DFT results

Crystal  Symmetry  Method  Heat of formation [eV per atom]
SrNbNO2  P4mm  hybrid DFT (HSE06)  -2.42